{"compound": "1T-FeCl₂", "system": "octahedral 1T input geometry", "measured": "FeCl2 (CdCl2 type, R-3m): ordered moment = 4.5 μB (for Fe, extrapolated to 0 K)", "method": "r²SCAN+rVV10", "density of states within about 0.2 eV of the Fermi level [states/eV per atom]": 0.696, "mean Fermi velocity [10⁵ m/s]": 1.687, "spin polarisation near the Fermi level [%]": -100, "largest spin moment on one atom [μB]": 3.608}
{"compound": "HfMoN₂", "space_group": "P-3m1, No. 164", "system": "+1.6% biaxial strain parallel to (11-20)", "method": "revTPSS", "density of states within about 0.2 eV of the Fermi level [states/eV per atom]": 0.274, "mean Fermi velocity [10⁵ m/s]": 3.581}
{"compound": "Zn₄Te₃O", "space_group": "P-43m, No. 215", "method": "PBE", "remark": "doubtful", "density of states within about 0.2 eV of the Fermi level [states/eV per atom]": 0.125}
{"compound": "NdFeAgSi₃", "space_group": "P-6m2, No. 187", "method": "r²SCAN", "remark": "doubtful: the average over energy may be far from the value at the Fermi level itself, and can even change the other way", "density of states within about 0.2 eV of the Fermi level [states/eV per atom]": 1.092}
{"compound": "Sn₂PbSi", "space_group": "P3m1, No. 156", "system": "at the lattice parameters of Sn₂GeSi", "method": "LDA", "density of states within about 0.2 eV of the Fermi level [states/eV per atom]": 0.170}
{"compound": "PbAl₂TiO₆", "space_group": "P-3m1, No. 164", "system": "at the lattice parameters of PbAl₂SiO₆", "method": "vdW-DF-cx", "remark": "doubtful", "density of states within about 0.2 eV of the Fermi level [states/eV per atom]": 0.146}
{"compound": "Ti₂IrPtSi₄", "space_group": "Pm, No. 6", "system": "-0.5% uniaxial strain parallel to [010]", "method": "PBE", "density of states within about 0.2 eV of the Fermi level [states/eV per atom]": 0.455, "energy relative to the unstrained cell [meV/atom]": 0.130, "uniaxial stress, positive in tension [GPa]": -0.625}
{"compound": "MoTaN₂", "space_group": "P6₃/mmc, No. 194", "method": "LAK", "density of states within about 0.2 eV of the Fermi level [states/eV per atom]": 0.335}
{"compound": "CSi₅", "space_group": "I-4m2, No. 119", "method": "GFN1-xTB (tight binding)", "density of states within about 0.2 eV of the Fermi level [states/eV per atom]": 0.048}
{"compound": "SnGeSi", "space_group": "P3m1, No. 156", "system": "[11-20] axis strained by -3%, remaining dimensions unchanged", "method": "PBEsol", "density of states within about 0.2 eV of the Fermi level [states/eV per atom]": 0.057, "energy relative to the unstrained cell [meV/atom]": 8.726, "uniaxial stress, positive in tension [GPa]": -3.695}
{"compound": "Si₂CSn", "space_group": "Pmm2, No. 25", "system": "at 5 GPa", "method": "PBEsol", "density of states within about 0.2 eV of the Fermi level [states/eV per atom]": 0.240, "mean Fermi velocity [10⁵ m/s]": 8.565}
{"compound": "Ta₂Cr₂TiC₅", "space_group": "I4/mmm, No. 139", "method": "PBEsol", "density of states within about 0.2 eV of the Fermi level [states/eV per atom]": 0.542, "spin polarisation near the Fermi level [%]": 42.48, "largest spin moment on one atom [μB]": 1.651}
{"compound": "antiperovskite Mn3GaC", "space_group": "Pm-3m", "measured": "ordered moment = 1.8 μB (cubic perovskite type, for Mn, 4.2 K, antiferromagnetic state, neutron diffraction)", "method": "r²SCAN", "density of states within about 0.2 eV of the Fermi level [states/eV per atom]": 0.577, "spin polarisation near the Fermi level [%]": -20.39, "largest spin moment on one atom [μB]": 2.970}
{"compound": "Si2C3", "space_group": "R3m", "method": "GFN1-xTB (tight binding)", "density of states within about 0.2 eV of the Fermi level [states/eV per atom]": 0.167}
{"compound": "BaSrNb₂O₆", "space_group": "P4/mmm, No. 123", "system": "at 20 GPa", "method": "WC", "density of states within about 0.2 eV of the Fermi level [states/eV per atom]": 0.228}
{"compound": "Pt2CuIn", "space_group": "P4/mmm", "system": "+2% uniaxial strain along [100], other dimensions held", "method": "PBE", "density of states within about 0.2 eV of the Fermi level [states/eV per atom]": 0.276, "energy relative to the unstrained cell [meV/atom]": 3.954, "uniaxial stress, positive in tension [GPa]": 4.185}